DFT (r2SCAN) predicts that an O atom (bonded to 2 In, 1 Ga and 1 Zn; 3.19 Å from the defect) at interstitial H (charge +1; as a hydroxyl; nearest metals Ga at 2.3 Å, Ga at 2.4 Å, In at 2.6 Å, Ga at 3.0 Å and Ga at 3.0 Å) in amorphous InGaZnO4 (cooled at 3 K/ps) (remark: such values missed their lab check; a learned potential made the glass) has a ¹⁷O QCC (C_Q) of 2.97 MHz and an electric field gradient asymmetry parameter of 0.73.